formula	case	functional	remark	result
substitutional Ru at the Al site 4.9 Å below the Al/Sc-terminated Al₃Sc(111) surface	-	rev-vdW-DF2	-	Ru z-coordinate relative to the top atoms of the clean slab (positive towards vacuum) -4.93 angstrom; shift of Ru from its lattice site 0.02 angstrom; minimum Ru–Al interatomic distance 2.77 angstrom; minimum Ru–Sc interatomic distance 2.88 angstrom; Bader charge of the ruthenium atom -2.12 e; largest shift in a host atom's position 0.15 angstrom
amorphous Al₂O₃ surface with an OH density of 7.2 nm⁻²	reaction Mo(CO)6 → Mo(CO)5* + CO at a full inhibitor layer of methanethiol (bound by MeSH + OH* → CH3S* + H2O; 4.5 per nm²), 1.11 nm² cell	optB88-vdW//r2SCAN+rVV10	not checked against measurements; one patch of a glass that a learned potential made; the slab has a lower form	ΔEr for forming the adsorbed products from the non-interacting reactants 1.03 eV; reaction energy from the separated reactants to the separated products 1.27 eV
amorphous SiO2 with 4.1 OH per nm²	reaction O-H* + Hf(MeCp)2Me(OMe) → O-Hf(MeCp)2Me* + MeOH (Hf(MeCp)2Me(OMe) = methoxo(methyl)bis(methylcyclopentadienyl)hafnium) at a full inhibitor layer of trimethoxy(propyl)silane (bound by Si(nPr)(OMe)3 + H* → SiC5H13O2* + CH4O; 2.8 per nm²), less one molecule per cell,, 1.45 nm² cell, gas at 10 Pa	transition-state theory on optB88-vdW//r2SCAN+rVV10	not checked against measurements; a spectator ligand has slipped on or left its metal; one patch of a glass that a learned potential made; the slab has a lower form; with estimated vibrations	log10 kr (reverse reaction, kr in s⁻¹) at 250 °C 10.8
gas-phase SiH₃ elimination from Ir(SiH₃)(CO)₄⁻ yielding Ir(CO)₄⁻	-	ωB97M-V//ωB97X-D3(BJ)	not checked against measurements	E_diss at 0 K 1.08 eV
the gas-phase reaction NH3 + Si(O)(OSiH3)2 → Si(OH)(NH2)(OSiH3)2	second reactant: a molecular model of a silanone, which is an Si=O; surface modeled: silica	PW6B95-D3(BJ)//ωB97X-D3(BJ)	not checked against measurements	enthalpy of reaction at 298 K -250.8 kJ mol⁻¹
S vacancy near the a-SiO₂/monolayer-MoS₂ interface	1.5 Å into the monolayer MoS2 from interface 1	HSE06+D3(BJ)	one site in one model; one charge is only metastable; this method missed its lab check	ε(+1/0) − E_VBM (monolayer MoS₂) -0.06 eV
monoclinic HfO₂	Moᵢ defect, net spin 0 μB at charge 0 and 1 μB at charge -1, in a metastable form at charge 0	r²SCAN	a lower electronic state was found; the host also self-traps holes; from an extrapolated curve; such barriers missed their lab check, and real ones can be far lower	Marcus barrier for valence-band hole capture by the -1 charge state 1.75 eV
(10-10) face of AlN whose topmost Al atoms each carry one NH₂ and whose topmost N atoms each carry one H	band of the Al-N stretch of NH2 bonded to Al (mixed with the motion of the slab's own bonds; the lower in wavenumber of 2 such; 2 modes per cell) at the reacting site before the step N-H* + Hf(NMe2)4 → N-Hf(NMe2)3* + HNMe2, 0.9 nm² cell	rev-vdW-DF2	-	mean bond distance of the stretching bonds 1.844 angstrom